Simulation summary

InGaZnO4 (amorphous, low density, 5.24 g/cm³), Zn atom (bonded to 4 O at 1.89 to 2.31 Å), melt-quench model no. 8, without defects
functional: LAK on r2SCAN geometries
remark: such values missed their lab check; a learned potential made the glass; the sign means little, as η is near 1
quadrupole coupling C_Q of ⁶⁷Zn: 35.8 MHz